DFT results

CuN2RbTi (space group P-4m2, #115), +1.5% uniaxial deformation along [001] | DFT-PBE | calculated smallest direct gap: 1.248 eV